Simulation summary

With DFT-r2SCAN, we obtain for S impurity at the Σ5 (210)[001] symmetric tilt grain boundary in face-centered cubic Ag (one solute atom per 0.75 nm²) (remark: not checked against measurements) an energy change on moving the solute from a substitutional site in bulk Ag to its most stable site on either fracture surface of -1.40 eV.